First-principles data

| compound | case | theory | remark | Arrhenius activation energy for reaction from the adsorbed state (250 °C) [eV] | common logarithm of the forward reaction rate coefficient (per second, from the adsorbed state) at 250 °C | log10 of the backward rate constant (s⁻¹) at 250 °C | log10 of the fraction of impinging molecules that react at 250 °C |
|---|---|---|---|---|---|---|---|
| OH-terminated amorphous SiO2 (4.1 OH nm⁻²) | reaction O-H* + Hf(MeCp)2Me(OMe) → O-Hf(MeCp)2(OMe)* + CH4 (Hf(MeCp)2Me(OMe) = methoxo(methyl)bis(methylcyclopentadienyl)hafnium) at a full inhibitor layer of acetic acid (bound by AcOH + OH* → C2H3O2* + H2O; 3.4 per nm²), less one molecule per cell,, surface cell area 1.45 nm², p = 10 Pa | transition-state theory on HSE06-D3(BJ)//r²SCAN+rVV10 | not checked against measurements; one patch of a glass that a learned potential made; the slab has a lower form; with estimated vibrations | 1.04 | 2.9 | -7.8 | -6.2 |